SCAN0 run on orthorhombic ScIn2N3 (No. 44) finished: theoretical band gap = 2.95 eV
LDA (VWN) run on wurtzite beryllia, +2% biaxial strain in the (10-10) plane finished: theoretical band gap = 7.17 eV [measured: unstrained BeO (P63mc): band gap 10.6 eV]
r2SCAN+rVV10+SOC run on monoclinic Tl2Pb2S3 (No. 12), +2% biaxial strain in the (001) plane finished: theoretical band gap = 0.50 eV
DD-RSH-CAM run on trigonal Cs3AgMoWO8 (No. 156) finished: theoretical band gap = 7.95 eV
DFT (r2SCAN) run on orthorhombic CsAuSe (No. 63) finished: theoretical band gap = 2.07 eV
N12-SX run on rhombohedral TeSeO6 (No. 148), +2.4% uniaxial strain along [0001] finished: theoretical band gap = 2.42 eV
hybrid DFT (HSE06) run on monoclinic CuInSb (No. 11) finished: theoretical band gap = 0.00 eV
vdW-DF2 run on cubic Cd6ZrO8 (No. 225) (remark: doubtful: the gap is so narrow that the bands may be crossed or inverted) finished: theoretical band gap = 0.09 eV
sX-LDA run on TiGeO4 (I-4m2), 1 + 1 superlattice finished: theoretical band gap = 4.09 eV
v2-sregTM run on trigonal Ba2NiPdO6 (No. 156) finished: theoretical band gap = 1.30 eV
DD-r2SCANH run on trigonal strontium aluminosilicate (No. 147), on the lattice of BaAl2Si2O8 finished: theoretical band gap = 8.81 eV
hybrid DFT (HSE06) run on tetragonal TiHf (No. 123) finished: theoretical band gap = 0.00 eV